tetragonal RuRh3Al4 (P4/mmm, tetragonal) by r²SCAN → heat of formation -1.09 eV per atom
tetragonal CaNb2Ir2 (I4/mmm, tetragonal) by r²SCAN-L → mean density of states in a window of roughly ±0.2 eV centred on E_F 0.549 states/eV per atom
CdSnO3 (R3c) by PBEsol+U → calculated electronic band gap 0.79 eV; vs expt.: CdSnO3 (perovskite): band gap 3.0 eV
P3Cl (Cmc21) by LDA → calculated electronic band gap 0.00 eV
orthorhombic In2Ga2P3Sb (Cmm2, orthorhombic) by MS1 → volume per atom 25.3 Å³/atom
trigonal Y2SSeH2 (P-3m1, trigonal) by MACE-MPA-0+D3(BJ) (machine-learned potential) → lowest q = 0 optical phonon frequency ν_opt (minus sign if imaginary) 109.1 1/cm
monoclinic In2Ga2NAs3 (Cm, monoclinic) by PET-OMAD-S (machine-learned potential) → G_VRH 35.05 GPa, Young's modulus (Voigt–Reuss–Hill average) 90.23 GPa, maximum zone-centre phonon frequency ω_max of the modelled cell 543.2 1/cm, ΔE_mix vs. Cm Ga4NAs3 and Cm In4NAs3 -18.22 meV atom⁻¹, Poisson's ratio (Hill) 0.287, empirically estimated Vickers hardness 5.293 GPa
tetragonal Ag2CdSiS4 (I-42m, tetragonal) by r²SCAN (remark: doubtful: two programs disagree under PBEsol) → harmonic average of the effective mass of holes over crystal directions 0.972 m_0